First-principles data

Calculations on PdNi3Mn4 (space group Im-3m, #229) with MACE-MPA-0 (machine-learned potential) yield a shear modulus (Hill average) of 60.49 GPa, a Young's modulus (Hill average) of 161.5 GPa, a highest zone-centre vibration of the computed cell of 282.1 cm⁻¹ and a Poisson's ratio (Hill average) of 0.335.

Calculations on NbZrSi2 (space group Pmmm, #47) with DFT (LDA) yield a density of states within about 0.2 eV of the Fermi level of 0.575 states/eV per atom and a mean Fermi velocity of 5.125 10⁵ m/s.